DFT results

* IrPS (space group P213, no. 198), chlorine substituting for sulfur: r2SCAN with HSE06 band edges (remark: further charges may be stable) luminescence band width at room temperature for capture of a hole by the defect with charge 0 0.30 eV
* monoclinic zirconia (space group P21/c, no. 14), antimony substituting for zirconium: r2SCAN with HSE06 band edges luminescence band width at room temperature for capture of a hole by the defect with charge -1 0.63 eV
* NASICON-type NaHf2(AsO4)3, hydrogen interstitial: r2SCAN with HSE06 band edges luminescence band width at room temperature for capture of a hole by the defect with charge -1 0.79 eV
* sodium erbium sulfide (NaErS2) (space group R-3m, no. 166), nitrogen substituting for sulfur: r2SCAN with HSE06 band edges PL band width W(300 K) for electron capture by the 0 state 0.45 eV
* Cd3(AsO4)2 (cadmium arsenate) (space group P21/c, no. 14), oxygen monovacancy, site 4e at 0.12 0.56 0.11: r2SCAN with HSE06 band edges (remark: further charges may be stable) PL band width W(300 K) for electron capture by the +1 state 0.64 eV
* barium lanthanum niobium oxide (Ba2LaNbO6) (space group C2/m, no. 12), zirconium substituting for lanthanum: r2SCAN with HSE06 band edges (remark: further charges may be stable) PL band width W(300 K) for electron capture by the +2 state 0.41 eV
* Er2HfS5 (space group Pnma), S vacancy, site 8d at 0.1 0.04 0.66: r2SCAN with HSE06 band edges (remark: further charges may be stable) luminescence band width at room temperature for capture of a hole by the defect with charge +1 0.42 eV
* alpha-V2O5 (space group Pmmn), Mo on V's site: r2SCAN+rVV10 with HSE06 band edges (remark: further charges may be stable) luminescence band width at room temperature for capture of a hole by the defect with charge 0 0.51 eV